Computed values

Q: What does DFT-PBEsol give for Sn substituting for Sb in In4P2AsSb (space group P-42m) (1 in 4) (remark: doubtful)?
A: The substitution energy is 0.91 eV.